Simulation summary

GGA-PBEsol predicts that Ca2ZrO2Se2 (I4/mmm) has a compression modulus of 84 GPa.
PET-OMat-S (machine-learned potential) gives intermetallic Co5NiIn6 (Cmmm) a compression modulus of 118 GPa.
MACE-MPA-0 (machine-learned potential) gives Au4Li4Ge (I4/mmm) a compression modulus of 53 GPa.
r²SCAN predicts that Cs2TlRhCl6 (Fm-3m) has a compression modulus of 24 GPa.
HSE gives Fr2NiH4 (francium nickel hydride) (I4/mmm) a compression modulus of 12 GPa.
GGA-PBEsol gives Ge2TiSiO8 (Pmmm) a compression modulus of 248 GPa.
MACE-MPA-0 (machine-learned potential) predicts that intermetallic CuNiPt6 (I4/mmm) has a compression modulus of 231 GPa.
GGA-PBEsol predicts that ordered Zr0.5Ti0.5Ag4 (C2/m) has a compression modulus of 123 GPa.